Calculated properties

K4AuBr3 (Cmmm) / r2SCAN+rVV10 / zz component of the Au electric-field-gradient tensor in its principal axis system -0.56 ×10²¹ V/m² / EFG asymmetry parameter η at the Au site 0.79 / abs(CQ) for Au 7.37 MHz / position of the highest-frequency peak in the gold NQR spectrum 4.05 MHz
HgBr2 (Cmc21) / r2SCAN+rVV10 / zz component of the Hg electric-field-gradient tensor in its principal axis system -45.0 ×10²¹ V/m² / EFG asymmetry parameter η at the Hg site 0.03 / abs(CQ) for Hg 421 MHz / position of the highest-frequency peak in the mercury NQR spectrum 211 MHz
Au1 La2 Pd1 Pt1 (P21/m, No. 11) / r2SCAN / zz component of the Pt electric-field-gradient tensor in its principal axis system 33.8 ×10²¹ V/m² / EFG asymmetry parameter η at the Pt site 0.63
Ca1 Ir2 O12 Sr7 (R32, No. 155) / r2SCAN / zz component of the Ir electric-field-gradient tensor in its principal axis system -28.7 ×10²¹ V/m² / EFG asymmetry parameter η at the Ir site 0.50
Hf1 Ir2 Ru1 (P4/mmm, No. 123) / r2SCAN / zz component of the Hf electric-field-gradient tensor in its principal axis system -2.40 ×10²¹ V/m² / abs(CQ) for Hf 195 MHz / position of the highest-frequency peak in the hafnium NQR spectrum 41.8 MHz / zz component of the Ru electric-field-gradient tensor in its principal axis system 1.58 ×10²¹ V/m²
Sc4Cu2AuZn (R-3m) / r2SCAN / zz component of the Au electric-field-gradient tensor in its principal axis system 0.52 ×10²¹ V/m² / EFG asymmetry parameter η at the Au site 0.00
Cr1 Ir1 Rh4 (Cmmm, No. 65) / r2SCAN / zz component of the Ir electric-field-gradient tensor in its principal axis system -6.31 ×10²¹ V/m² / EFG asymmetry parameter η at the Ir site 0.34
Ir1 Ti2 Zn1 (Cmcm, No. 63) / r2SCAN / zz component of the Ir electric-field-gradient tensor in its principal axis system -6.74 ×10²¹ V/m² / EFG asymmetry parameter η at the Ir site 0.33